According to DFT-PBEsol, Cd substituting for Au in Au3Cu in Pm-3m (1 in 24) has a ΔE_sub of -0.2 eV.

At the rMS-RPBEl level, substitutional W on the Ni site (WNi) in NiSi2 in #225 (1 in 16) (remark: doubtful: it includes the strain energy of another functional's geometry) shows a ΔE_sub of 1.7 eV.